Simulation summary

DFT (r2SCAN) predicts that a Si vacancy near the interface in a HfO2/SiO2/Si(110) stack (4.4 Å into the Si from interface 4, the lower (110) face of Si against SiO2, at a site bonded to 4 Si) (remark: one site in one model; a nearby site is lower; a lower state of another sort isn't counted; a broken-symmetry spin state; the same calculation in HSE06 missed its lab check) has an effective electron correlation energy, U_eff, of the defect in charge state 0 of 0.57 eV and an effective electron correlation energy, U_eff, of the defect in charge state -1 of 0.34 eV.

DFT (r2SCAN) predicts that O_i in a-In-Ga-O (In:Ga = 1:5) (site where the 0 charge state forms a peroxide anion, each O coordinated to two Ga, at 1.97 and 2.01 Å for one O and 1.92 and 2.02 Å for the other) (remark: a learned potential made the glass; not checked against measurements, and a related check on crystals missed; a single hole may be bound too weakly; one site in one model; includes a lasting rearrangement of the glass; a lower form of another sort isn't counted) has a U_eff of -1.19 eV.

hybrid DFT (HSE06) gives an As vacancy near the Al2O3/In0.5Ga0.5As(001) interface with As termination (6.8 Å into the In0.5Ga0.5As from interface 1, the upper As-terminated (001) face of In0.5Ga0.5As against Al2O3, site bonded to 2 Ga + 2 In) (remark: one site in one model; the defect moves or rebonds away from this site; includes a wider rearrangement of the stack; not converged with the cell's size; this method missed its lab check) an effective electron correlation energy, U_eff, of the defect in charge state -2 of -0.37 eV.

hybrid DFT (HSE06) predicts that a near-interface V_Al in a pseudomorphic Al0.25Ga0.75N/GaN(0001) heterostructure (Ga-polar (0001) GaN/Al0.25Ga0.75N interface 1, 4.2 Å into the Al0.25Ga0.75N, site with 4 N bonds) (remark: one site in one model; the defect moves or rebonds away from this site; a broken-symmetry spin state; this method missed its lab check) has an effective electron correlation energy, U_eff, of the defect in charge state +2 of 0.17 eV and an effective electron correlation energy, U_eff, of the defect in charge state +1 of -0.33 eV.